Task: estimate the r²SCAN ΔSCF on r²SCAN+rVV10 geometries result for a surface Ni atom (bonded to 6 Al and 4 Ni, and to Sn of the adsorbate; 0.1 Å below the adsorbate-free surface's top heavy atom) beside intact adsorbed Sn(NMe2)4 on clean NiAl(110) slab (θ = 1.08 nm⁻²) (remark: its lab check passed, but had no case like this; partly dissociated, with a bond stretched by over 18%).
Answer: Ni 2p3/2 core-level binding energy relative to E$_F$ (calibrated against one experimental peak) 853.00 eV, Ni 2p3/2 chemical shift referenced to the substrate's own Ni 2p3/2 line 0.13 eV, initial-state contribution to the Ni 2p3/2 core-level shift relative to the substrate peak 0.13 eV and Ni 2p3/2 core-level shift from the substrate line (final-state part only) 0.00 eV

Task: estimate the r²SCAN ΔSCF on r²SCAN+rVV10 geometries result for a surface Ni atom (bonded to 4 Si, and to Cl of the adsorbate; 0.2 Å above the adsorbate-free surface's top heavy atom; one of 2 alike) beside intact adsorbed SOCl2 on clean NiSi(010) slab (Miller indices referred to the Pnma cell with b shortest) (θ = 0.89 nm⁻²) (remark: its lab check passed, but had no case like this; the thin slab distorts; the surface is metastable, as it has a lower form; its calibration, in a metal, may not carry over; at best metastable, as a reacted form is lower).
Answer: Ni 2p3/2 core-level binding energy relative to E$_F$ (calibrated against one experimental peak) 852.93 eV